Simulation summary

trigonal Pd3P2S8(0001) on a hexagonal InN(10-10) substrate / r2SCAN+rVV10 / work of separation 0.27 J/m² / shortest distance across 2.65 Å / interface dipole -0.30 eV
interface of In0.125Ga0.875As0.8125P0.1875 with Al0.6875Ga0.3125As0.875P0.125, coherently strained to (001)-oriented GaAs / HSE06 with spin–orbit coupling / electron barrier from the first layer into the second 0.258 eV / hole barrier from the first layer into the second 0.389 eV / computed first layer's gap 1.302 eV / computed second layer's gap 1.949 eV
Na in Ti at 800 K / r²SCAN / free energy of segregation to grain boundaries -0.254 eV / segregation energy at the deepest site -0.279 eV / volume added per dissolved atom 5.230 Å³
Co(0001)/andalusite-structured Al2SiO5(101) / r2SCAN+rVV10 with HSE06 band edges / electron barrier 3.05 eV
BeTe(110) covered by HfGe2 / r²SCAN / interface energy 0.73 J/m²
Bi(0001)/lithium niobate-structured LiNbO3(11−20) / r2SCAN+rVV10 / spacing 2.45 Å
orthorhombic TiSi(110)/columbite CaNb2O6(010) contact / r2SCAN+rVV10 with HSE06 band edges (remark: this method failed a lab check: a barrier's change between two metals on one substrate) / electron barrier 1.08 eV / hole barrier 4.20 eV
CsCl-type TmTl(100)/tetragonal AlInP2(001) [zincblende (100)] contact / r2SCAN+rVV10 with HSE06 band edges (remark: this method failed a lab check: a barrier's change between two metals on one substrate; 4f levels left out) / electron barrier 0.83 eV / hole barrier 1.35 eV
trigonal PtSe2(0001) on a cubic SrTiO3(100) substrate / r2SCAN+rVV10 / shortest distance across 3.12 Å
Pnnm InS(101) on P-3m1 PtS2(0001) / r2SCAN+rVV10 with HSE06 band edges / valence offset (film less substrate) 0.08 eV / conduction offset (film less substrate) 0.76 eV
cubic Laves phase NdPt2(111) on a monoclinic Sc2Si2O7(110) substrate / r2SCAN+rVV10 (remark: this method failed a lab check: work of separation) / work of separation 1.45 J/m²
interface of MgZnO (12.5% Mg) with MgZnO (37.5% Mg), coherently strained to (0001)-oriented ZnO / HSE06 with spin–orbit coupling / electron barrier from the first layer into the second 0.375 eV / computed first layer's gap 2.743 eV / computed second layer's gap 3.341 eV
Pb(001)/molybdenum disilicide-structured WSi2(101) / r2SCAN+rVV10 / work of separation 1.34 J/m² / work of adhesion (at most twice the metal's surface energy) 0.93 J/m² / contact angle 0 degrees / spacing 2.21 Å
P-4m2 Ga2AsP(100) [zincblende (110)] on P3121 Se(10-10) / r2SCAN+rVV10 / work of separation 0.44 J/m² / shortest distance across 2.28 Å / interface dipole 0.13 eV
C15 YRh2(100) on an α-Bi2Ti4O11(100) substrate / r2SCAN+rVV10 / shortest distance across 2.12 Å / interface dipole -0.69 eV
tetragonal HfO2(100) on a cubic FeSi(110) substrate / r2SCAN+rVV10 / work of separation 1.61 J/m² / shortest distance across 1.71 Å / interface dipole -2.33 eV
CuZn(110) on NaCl(001) (rock salt structure) / r2SCAN+rVV10 with HSE06 band edges / electron barrier 3.33 eV
CdZnTe2(110) covered by Zr2Si / r²SCAN / interface energy 0.45 J/m²
film of trigonal BaZnO2(10-10) on rhombohedral YOF(0001) / r2SCAN+rVV10 with HSE06 band edges / valence offset (film less substrate) 0.70 eV / conduction offset (film less substrate) -1.98 eV
rhombohedral CuGaO2(01-12) on an orthorhombic RuP2(101) substrate / r2SCAN+rVV10 / work of separation 1.32 J/m² / shortest distance across 1.78 Å / interface dipole -0.27 eV
a-SiO2/largely crystalline HfO2 with a dipole layer of mixed oxide, 75% Ca plus 25% Nb / r2SCAN with HSE06's opening (remark: a learned potential made the glass) / computed slab gap 4.589 eV
Pm-3m FeNi3(110) on Fm-3m GeTe(110) / r2SCAN+rVV10 with HSE06 band edges (remark: this method failed a lab check: a barrier's change between two metals on one substrate) / electron barrier 0.07 eV / hole barrier 0.21 eV
C2/m TaAs2(20-1) on P63/mmc Sc2O2S(0001) / r2SCAN+rVV10 (remark: this method failed a lab check: work of separation) / work of separation 0.56 J/m²
a-Al2O3 with a BaTa overlayer / r2SCAN with HSE06 band edges (remark: a learned potential made the glass; doubtful) / hole barrier 5.11 eV
a-HfO2 with a largely disordered IrTi overlayer, interfacial oxygen 2 nm⁻² / r2SCAN with HSE06 band edges (remark: a learned potential made the glass; doubtful) / hole barrier 3.761 eV
cubic Fe(111) on a tetragonal Bi2O2Te(101) substrate / r2SCAN+rVV10 (remark: this method failed a lab check: work of separation) / work of separation 1.77 J/m²
β-Ga2O3/β-AlIn0.25Ga0.75O3 on β-AlIn0.25Ga0.75O3(001) / a dielectric-dependent hybrid with spin–orbit coupling (remark: this method failed a lab check: barrier for holes) / hole barrier from the first layer into the second 0.135 eV
a-Al2O3 with a Zr overlayer / r²SCAN (remark: a learned potential made the glass) / work function of the parted electrode 3.417 eV / unrelaxed work of separation 3.428 J/m²
TaN(10-11) [P-6m2]/orthorhombic PbCl2(001) contact / r2SCAN+rVV10 with HSE06 band edges (remark: this method failed a lab check: a barrier's change between two metals on one substrate) / hole barrier 3.59 eV
Zn substituting for Ga or In at the In0.25Ga0.75As/GaAs(001) interface, incorporated dose: 1.56x10^14 at/cm2 / HSE / segregation energy (from the interior of GaAs) -0.13 eV / segregation energy (from the interior of In0.25Ga0.75As) 0.03 eV / partition energy (inside In0.25Ga0.75As less inside GaAs) -0.16 eV
Ta(110)/scheelite-structured LiYF4(112) / r2SCAN+rVV10 (remark: this method failed a lab check: a work of adhesion's change between two substrates) / work of separation 0.82 J/m² / work of adhesion (at most twice the metal's surface energy) 0.82 J/m² / contact angle 135 degrees
tetragonal CuAl2(101) on a rock-salt NiO(100) substrate / r2SCAN+rVV10 / shortest distance across 1.84 Å / interface dipole 0.94 eV